Computed values

formula & space group & case & theory & remark & result \\
\hline
monoclinic ordered Ge0.25Si0.75 & Pm, No. 6 & point defect V_Si⁰ (site 1 of 9), 24-atom simulation cell, Si-rich chemical potentials & PBEsol & - & E_f 3.00 eV \\
orthorhombic Ta2NbGe6(001) slab & C222, No. 21 & film thickness 20.3 Å & vdW-DF-cx & - & work function Φ 4.29 eV \\
LiGaO2 & I41/amd & (001) surface, 4.3 Å film & LDA & - & E_vac − E_VBM 6.08 eV \\
InGa3Se3S & P3m1 & neutral Ga vacancy (site 3 of 3), 32-atom cell, from the pure elements & PBE+D3(BJ) & - & E_f 2.49 eV \\
tetragonal PdZnAl4(100) slab & I422, No. 97 & film thickness 12.4 Å & LDA & doubtful & electronic DOS in a window of about ±0.2 eV centered on the Fermi energy 0.403 states/eV per atom \\
Zr & - & thin (0001)-oriented layer, thickness ≈ 8 Å, Fe substituted for the outermost Zr & revPBE & - & net magnetization 1.05 μB/atom \\
monoclinic ordered PtS0.5Se1.5 & Pm, No. 6 & 2D sheet, 1 monolayer & r²SCAN+D3(BJ) & doubtful & E_vac − E_VBM 5.92 eV \\
CaMg2Bi2 & - & thin (11-20)-oriented layer, thickness ≈ 10 Å, N substituted for the outermost Bi & PBE & - & work function Φ 2.75 eV \\